Calculated properties

Compound	Case	Functional	Remark	Electric quadrupole coupling constant C_Q of the O-17 nucleus [MHz]	Asymmetry parameter η of the electric field gradient tensor
amorphous 1:2:1 indium-gallium-zinc oxide	O atom (bonded to 1 In, 1 Ga and 1 Zn; 3.80 Å from the defect) at an O vacancy (charge +2; the missing O was bonded to 1 In and 2 Ga; nearest metals Ga at 2.0 Å, In at 2.4 Å, Ga at 3.0 Å, Ga at 3.1 Å and Ga at 3.2 Å)	r²SCAN	such values missed their lab check; a learned potential made the glass	-4.66	0.77